Formula & Space group & Method & Compression modulus [GPa] \\
\hline
rhombohedral MgHg2Zn2S5 & #160 & GGA-PBEsol & 65 \\
tetragonal gallium orthovanadate & #88 & HISS & 45 \\
tetragonal MoNi2Zn & #123 & PET-OMat-S (machine-learned potential) & 186 \\
tetragonal YHfRuIr & #139 & GGA-PBEsol & 168 \\
tetragonal YPd4CuGa2 & #123 & GGA-PBEsol & 146 \\
tetragonal TiGaAl & #129 & MACE-MPA-0 (machine-learned potential) & 95 \\
cubic MgY3O & #221 & LDA & 80 \\
rhombohedral Al4BAs5 & #160 & SevenNet-0 (machine-learned potential) & 69 \\
Fe3Al2Pb & P-3m1 & GGA-PBEsol & 173 \\
tetragonal Cs2MgPbSe4 & #121 & GGA-PBEsol & 20 \\
trigonal Hf3MoC2Si2 & #156 & PET-OMat-S (machine-learned potential) & 176 \\
trigonal Cu2ZrP2 & #164 & GGA-PBEsol & 145 \\